When an O atom (bonded to 4 In; to 4 In and 1 Zn without the defect; 3.51 Å from the defect) at an O vacancy holding one H (charge -1; as H on metal; the missing O was bonded to 2 In and 2 Zn; nearest metals In at 1.7 Å, In at 2.0 Å, Zn at 2.3 Å, Zn at 2.9 Å and Ga at 3.6 Å) in amorphous In-Ga-Zn oxide (In:Ga:Zn = 5:1:3) is calculated with r²SCAN (remark: not checked against measurements; a learned potential made the glass; it may ionize in a larger cell; metals trap two of the electrons, and in HSE06 such forms are almost never as stable as charge +1; without the cell's charged background, about 0.2 eV higher per unit of positive charge; with the core hole its sign may differ), the O 1s binding energy shift in the initial-state approximation, relative to the O mean in the pristine film is -0.08 eV and the ΔE_B(O 1s, initial state) with respect to the same site in the defect-free cell is -0.44 eV.

We ran r²SCAN on an O atom (bonded to 2 In and 2 Zn; 2.75 Å from the defect) at an O vacancy (charge 0; the missing O was bonded to 3 In and 2 Zn; nearest metals Zn at 1.6 Å, In at 1.9 Å, In at 2.4 Å, Zn at 2.4 Å and In at 2.7 Å) in amorphous InZnO_x (In/Zn = 1/2) (remark: not checked against measurements; a learned potential made the glass; includes a lasting rearrangement of the glass; with the core hole its sign may differ) and found that its O 1s binding energy shift in the initial-state approximation, relative to the O mean in the pristine film is 0.05 eV and its ΔE_B(O 1s, initial state) with respect to the same site in the defect-free cell is 0.14 eV.